First-principles data

trigonal SrCaCu2As2 in P-3m1, #164, neutral Cu-on-As antisite defect (Cu(As)), simulation box of 24 atoms by r2SCAN → average displacement of first-nearest-neighbor atoms away from the defect site 0.019 angstrom, greatest distance moved by any host atom 0.043 angstrom
tetragonal NiIn5 in I4/mcm, #140, neutral Ni vacancy (V(Ni)), simulation box of 24 atoms by r2SCAN → average displacement of first-nearest-neighbor atoms away from the defect site 0.001 angstrom, greatest distance moved by any host atom 0.050 angstrom
Ga2Al2NP3 in R3m, neutral P vacancy (next to 3 Al and 1 Ga), 32-atom cell by r2SCAN → average displacement of first-nearest-neighbor atoms away from the defect site -0.132 angstrom, greatest distance moved by any host atom 0.259 angstrom
trigonal NiAu2Sb6 in P-31m, #162, neutral Au vacancy (V(Au)), simulation box of 27 atoms by r2SCAN → average displacement of first-nearest-neighbor atoms away from the defect site -0.096 angstrom, greatest distance moved by any host atom 0.130 angstrom
tetragonal Ca2Zn3InGa4 in P-4m2, #115, neutral Ca vacancy (V(Ca)), simulation box of 30 atoms by r2SCAN → average displacement of first-nearest-neighbor atoms away from the defect site -0.013 angstrom, greatest distance moved by any host atom 0.081 angstrom
ScInGaN3 in P3m1, neutral Ga vacancy (site 1 of 2), 36-atom cell by r2SCAN → average displacement of first-nearest-neighbor atoms away from the defect site 0.383 angstrom, greatest distance moved by any host atom 0.446 angstrom
tetragonal CrIrPt2 in P4/mmm, #123, neutral Ir-on-Cr antisite defect (Ir(Cr)), simulation box of 32 atoms by PBEsol → average displacement of first-nearest-neighbor atoms away from the defect site 0.021 angstrom, greatest distance moved by any host atom 0.023 angstrom
hexagonal Nb4ZnAlC2 in P-6m2, #187, neutral Nb vacancy (V(Nb)) (site 1 of 2), simulation box of 32 atoms by r2SCAN → average displacement of first-nearest-neighbor atoms away from the defect site 0.062 angstrom, greatest distance moved by any host atom 0.104 angstrom